Simulation summary

ZrTaV₂GeSi (space group Pm, no. 6)
functional: v2-sregTM
electronic DOS in a window of about ±0.4 eV centered on the Fermi energy: 0.481 states/eV per atom